Simulation summary

r²SCAN gives a gallium-for-aluminum substitution in alpha-Al2O3 (charge 0, atom: Al with 6 O at 1.85 to 1.97 Å, 3.5 Å from the defect) a ground-state Bader charge of Al of 2.52 e and a change in Al Bader charge relative to the perfect crystal of 0.00 e.